Calculated properties

DFT (PBEsol) run on Hf2S in P63/mmc finished: density of states within about 0.2 eV of the Fermi level = 0.416 states/eV per atom
DFT-LDA run on VCoSi in Pnma, (010) surface, 3.5 Å film (remark: doubtful) finished: density of states within about 0.2 eV of the Fermi level = 0.844 states/eV per atom
optB88-vdW run on NbZrS2Te2 in P2/m, free-standing 2D crystal, layer count 2 (remark: doubtful: the k-mesh, or the interpolation on it, may be too coarse) finished: density of states within about 0.2 eV of the Fermi level = 0.609 states/eV per atom
WC run on RuCoAl2 in P4/mmm, (110) slab, film thickness 8.2 Å finished: density of states within about 0.2 eV of the Fermi level = 0.927 states/eV per atom
DFT (PBEsol) run on RuB2 in Pmmn, (100) slab, film thickness 5.7 Å finished: density of states within about 0.2 eV of the Fermi level = 0.365 states/eV per atom
DFT (PBEsol) run on CsCuCl2Br in Cmcm, (100) slab, film thickness 10.8 Å (remark: doubtful) finished: density of states within about 0.2 eV of the Fermi level = 0.638 states/eV per atom, spin polarisation near the Fermi level = -81.06 %
DFT (PBEsol) run on ordered W0.6Mo0.4 in C2/m, (001) slab, film thickness 5.0 Å finished: density of states within about 0.2 eV of the Fermi level = 0.982 states/eV per atom
DFT (PBEsol) run on CuGaAl in F-43m, (110) surface, 8.1 Å film (remark: doubtful) finished: density of states within about 0.2 eV of the Fermi level = 0.472 states/eV per atom
WC run on ThCu2Si2 in I4/mmm finished: density of states within about 0.2 eV of the Fermi level = 0.302 states/eV per atom
r2SCAN meta-GGA run on Zr2Al in I4/mcm, (101) slab, film thickness 16.9 Å finished: density of states within about 0.2 eV of the Fermi level = 1.034 states/eV per atom
DFT (PBEsol) run on FeNi2Zn in Pmmm, (110) surface, 6.1 Å film finished: density of states within about 0.2 eV of the Fermi level = 0.769 states/eV per atom, spin polarisation near the Fermi level = -45.59 %, largest spin moment on one atom = 2.835 μB
DFT-LDA run on alpha-Zr finished: density of states within about 0.2 eV of the Fermi level = 1.023 states/eV per atom, mean Fermi velocity = 3.397 10⁵ m/s